Computed values

| formula | symmetry | method | result |
|---|---|---|---|
| Ni5Mn4Al6Ge3O24 | Cm | DFT-r2SCAN | highest magnetic moment on any atom 3.89 Bohr magnetons; μ_0M 0.28 T; energy by which FM order is favored over the best competing order -57 meV per magnetic atom |
| monoclinic Ta2NiO4Se2 | C2/m | r²SCAN+rVV10 | highest magnetic moment on any atom 0.40 Bohr magnetons; μ_0M 0.00 T; abs((N_↑ − N_↓)/(N_↑ + N_↓)) at E_F 16 % |
| monoclinic CoSnF7 | P21/c | HSE06+D3 | highest magnetic moment on any atom 3.01 Bohr magnetons; μ_0M 0.00 T; energy by which FM order is favored over the best competing order -3 meV per magnetic atom |
| monoclinic Ru2IrO7 | C2/c | r²SCAN+rVV10 | highest magnetic moment on any atom 0.87 Bohr magnetons; μ_0M 0.00 T; abs((N_↑ − N_↓)/(N_↑ + N_↓)) at E_F 0.00 %; energy by which FM order is favored over the best competing order -81 meV per magnetic atom |